Simulation summary

* amorphous Al$_2$O$_3$ with 7.2 OH groups/nm², C atom (bonded to 3 H and N; C-N 1.46 Å) of intact adsorbed Mo(NMe2)4, 0.90 nm⁻² coverage: PBEsol ΔSCF on r2SCAN+rVV10 geometries (remark: its lab check passed, but had no case like this; one small patch, and a learned potential made the glass; the surface is metastable, as it has a lower form; at best metastable, as a reacted form is lower) C 1s core ionization energy (relative to the vacuum level of the surface with no adsorbate, calibrated using one experimental peak) 290.02 eV
* perovskite SrTiO3 with 1 La for Sr and 1 Al for Ti in 4 formula units, lowest arrangement found, (110) film clamped to the lattice of SrRuO3, space group P1, pseudocubic axes a ≤ b, single domain at 0 K and fixed strain: DFT-PBEsol (remark: the same calculation in r2SCAN+rVV10 missed its lab check; functionals disagree on how polar it is; for one orientation of the dopants; seems to include a switch that may be irreversible; the cell is polar, so this may be a frozen ferroelectric's response; r2SCAN+rVV10 missed a lab check of how strain shifts anatase's soft mode; omits the quantum motion that keeps real SrTiO3 non-polar) induced polarization along the film normal at E = 1 MV/cm (softer bias polarity) 17.67 μC/cm2, energy density ∫E dP on charging to 1 MV/cm in the softer of the two out-of-plane directions 4.35 J/cm³
* t-Hf$_{0.5}$Zr$_{0.5}$O$_2$ (101) slab in vacuum (P42/nmc, 5 cation layers), hkl relative to a 3.6 Å × 3.6 Å × 5.2 Å cell, alternating Hf and Zr cation planes, each surface covered with 3 H$_2$O per 45 Å² cell: r2SCAN+rVV10 (remark: not checked against measurements; it may have no barrier to the lower form; sensitive to the arrangement of H; only metastable) average cation–OH bond length for OH coordinated to 2 cations on the lower-vacuum-level face 2.21 Å, mean Bader charge on OH coordinated to 2 cations on the lower-vacuum-level side -0.71 e, average bond length of H$_2$O bonded to 1 cation on the surface with the lower vacuum level 2.51 Å, average Bader charge q(H$_2$O) at sites with 1 nearest-neighbour cation on the face of lower vacuum level -0.01 e
* amorphous InGaZnO4 of low density (4.75 g/cm³), O atom (neighbours Ga at 1.86 Å (which has 4 O), Ga at 1.92 Å (4 O), In at 2.10 Å (5 O); 2.63 Å from the defect) at an O vacancy holding one H (charge +1; as H on metal; the missing O was bonded to 1 In, 2 Ga and 1 Zn; nearest metals Ga at 1.9 Å, Ga at 2.2 Å, In at 2.3 Å, Zn at 2.5 Å and Ga at 3.0 Å): HSE06 ΔSCF on r2SCAN geometries (remark: not checked against measurements; a learned potential made the glass; without the cell's charged background, about 0.2 eV higher per unit of positive charge) XPS chemical shift ΔE$_b$ of the O 1s level relative to its mean in the defect-free film 0.59 eV
* amorphous indium gallium zinc oxide with an atomic ratio of In:Ga:Zn = 1:4:1, Ga atom (bonded to 4 O; 3.04 Å from the defect) at an O vacancy holding two H (charge +2; as one H on metal and a hydroxyl; the missing O was bonded to 3 Ga; nearest metals Ga at 1.8 Å, Ga at 2.4 Å, Ga at 2.8 Å, Ga at 2.9 Å and Ga at 3.1 Å): DFT-r2SCAN (remark: such values missed their lab check; a learned potential made the glass; the sign means little, as η is near 1) ⁷¹Ga quadrupolar coupling constant C_Q -23.1 MHz, quadrupolar asymmetry parameter η$_Q$ 0.98
* ionization of [Ru(C$_6$H$_5$N$_3$)(H$_2$O)$_5$]²⁺ in water to H⁺ and the conjugate base [Ru(C$_6$H$_4$N$_3$)(H$_2$O)$_5$]⁺, ligand, in any protonation state: benzotriazole: PBE0-D3(BJ)/SMD//B3LYP-D4 with 12 explicit outer waters (remark: the same calculation in ωB97M-V/SMD missed its lab check; the method's mean absolute error on like measurements is 2.2 log units) acid dissociation constant (pKa) at 25 °C 2.8
* AlN, substitutional Ge on the Al site (Ge$_{\mathrm{Al}}$), total magnetic moment 1 μB for q = 0 and 0 μB for q = -1: DD-r2SCAN (remark: one charge is never the lowest (negative U); such values missed their lab check) vertical photoionisation energy for electron release from charge state -1 3.22 eV, E$_{em}$ for hole capture at q = -1 (vertical, if radiative) 3.43 eV
* amorphous HfO$_2$ with 6.7 OH/nm², reaction O-H* + Ru(tmm)(CO)3 → O-Ru(CO)3(tmm·H)* (Ru(tmm)(CO)3 = tricarbonyl(trimethylenemethane)ruthenium) at a full inhibitor layer of butylphosphonic acid (bound by BuPO3H2 + OH* → PC4H10O3* + H2O; 3.3 per nm²), less one molecule per cell,, 10 Pa gas pressure, 1.19 nm² cell: transition-state theory on HSE06-D3(BJ)//r2SCAN+rVV10 (remark: not checked against measurements; a product has no bond to the surface, and might desorb; from a constrained structure, not a true saddle; one patch of a glass that a learned potential made; the product can fall back, so it assumes a further step that takes 1 s; the true top may be higher; with estimated vibrations) common logarithm of the net per-site reaction rate in s⁻¹ at 150 °C, competition from other reactions ignored -9.6, common logarithm of the net per-site reaction rate in s⁻¹ at 250 °C, competition from other reactions ignored -10.5, common logarithm of the net per-site reaction rate in s⁻¹ at 350 °C, competition from other reactions ignored -11.2
* H$_2$* on PhEt-covered Mo(110) (2.3 PhEt nm⁻²), 1.75 nm² cell, PhEt: ethylbenzene: optB88-vdW//rev-vdW-DF2 (remark: the same calculation in rev-vdW-DF2 missed its lab check on clean surfaces; it may split as it lands) adsorption energy E$_{ads}$ (negative = bound) -0.38 eV
* SiO$_2$(101) (α-cristobalite, 4.9 Si–CH$_3$ nm⁻²), intact adsorbed AlCl3, 0.61 nm⁻² coverage: r2SCAN on r2SCAN+rVV10 geometries E$_{vac}$(with adsorbate) − E$_{vac}$(without adsorbate) 0.84 eV
* gas-phase protolysis Ru(EtCp)2 + N2H4 → Ru(NH2NH)(EtCp) + EtCpH, EtCpH: 1-ethylcyclopentadiene: PW6B95-D3(BJ)//ωB97X-D3(BJ) (remark: the same calculation in ωB97M-V missed its lab check on transition metals' reaction enthalpies) reaction enthalpy ΔH$_r$ (298 K) 236.0 kJ mol⁻¹
* (0001) surface of β-Si$_3$N$_4$ terminated by NH$_2$ (6.0 nm⁻²) and NH (6.0 nm⁻²), etch step (*N)2(*NH)SnF + H2O(g) → (*N)2SnF(OH)···*NH2 (H2O adding across the Sn-N back bond (to *NH); Sn in place of the reacting Si atom), supercell cross-section 1.50 nm²: transition-state theory on HSE06-D3(BJ)//r2SCAN+rVV10 with a ωB97M-V cluster correction (remark: r2SCAN+rVV10 missed its lab check on barriers) log10 of the reaction rate per free site in s⁻¹ from the gas phase at 1 Torr and 25 °C -2.4, log10 of the reaction rate per free site in s⁻¹ from the gas phase at 1 Torr and 250 °C -0.7, log10 of the reaction rate per free site in s⁻¹ from the gas phase at 1 Torr and 600 °C 0.3, base-10 logarithm of the first-order rate constant in s⁻¹ for reaction of the adsorbed reactant at 25 °C 2.6, base-10 logarithm of the first-order rate constant in s⁻¹ for reaction of the adsorbed reactant at 250 °C 7.2, base-10 logarithm of the first-order rate constant in s⁻¹ for reaction of the adsorbed reactant at 600 °C 9.7